Calculated properties

compound & symmetry & system & method & remark & result & experiment \\
\hline
Rh2CuAl & Fm-3m & (110) surface, 6.3 Å film & r2SCAN & - & E_vac − E_F 4.9 eV & - \\
thortveitite-type Sc₂Ge₂O₇ & - & substitutional palladium on the germanium site (PdGe), 1 out of 6 & HSE06 & - & mean distance between the dopant and its 4 nearest neighbours 1.943 angstrom; change in average atomic volume 0.827 % & - \\
MnMoNbTa & #99 & - & WC & doubtful: it includes the strain energy of another functional's geometry & enthalpy of formation -0.1 eV/atom & - \\
Ti2CuH2 & I4/mmm & (100) surface, 9.3 Å film & HSEsol & - & E_vac − E_F 3.8 eV & - \\
Al₉CuAgPt & #99 & - & r2SCAN & - & density of states within about 0.4 eV of the Fermi energy 0.285 states/eV per atom & - \\
(100)-oriented tetragonal CrB surface & #141 & film 7.2 angstroms in thickness & PBEsol & - & E_vac − E_F 4.6 eV & CrB (Cmcm): work function 3.03 eV (298 K) \\
InZnScY & #216 & neutral yttrium-on-zinc antisite (YZn), 32 atoms per supercell & r2SCAN & - & average nearest-neighbor outward relaxation at the defect site 0.154 angstrom; displacement d_max of the most displaced host atom 0.163 angstrom & - \\
SrRu2O6 & P63/mcm & (10-11) surface, 4.1 Å film & PBEsol & - & surface energy per unit area 0.8 J/m2 & - \\